Calculations on RhPtCu2 in R-3m with r²SCAN yield a net magnetic moment μ of 0.13 Bohr magnetons per atom. With r²SCAN, we obtain for CuGaRhO4 in P4122 a net magnetic moment μ of 0.14 Bohr magnetons per atom. Calculations on K4TlMn3Br12 in Im-3m with r2SCAN+U+rVV10 yield a net magnetic moment μ of 0.00 Bohr magnetons per atom. With r²SCAN, we obtain for tetragonal Cu1 Ni9 Zn2 in P4/mmm a net magnetic moment μ of 0.39 Bohr magnetons per atom. Calculations on trigonal Br6 Ca1 Pu1 Tl1 in P-31c with r2SCAN+rVV10 yield a net magnetic moment μ of 0.56 Bohr magnetons per atom. With r2SCAN+U, we obtain for triclinic Cu2 Mg1 Mn4 O24 P6 in P1 a net magnetic moment μ of 0.38 Bohr magnetons per atom. With r2SCAN+rVV10, we obtain for monoclinic C9H4CoN2O4 in P21/c a net magnetic moment μ of 0.00 Bohr magnetons per atom. With r2SCAN+U, we obtain for monoclinic La2 O6 Sc1 Ti1 in P21/c a net magnetic moment μ of 0.10 Bohr magnetons per atom. With r²SCAN, we obtain for MnFeRhSi in F-43m a net magnetic moment μ of 0.00 Bohr magnetons per atom. Calculations on orthorhombic Cs3 Fe1 Se3 in Cmce with r2SCAN+rVV10 yield a net magnetic moment μ of 0.00 Bohr magnetons per atom. With r²SCAN, we obtain for rhombohedral Ca2 Eu1 Ir1 O6 in R-3 a net magnetic moment μ of 0.40 Bohr magnetons per atom. With r2SCAN+U, we obtain for brownmillerite-type Sr2MnAlO5 a net magnetic moment μ of 0.00 Bohr magnetons per atom.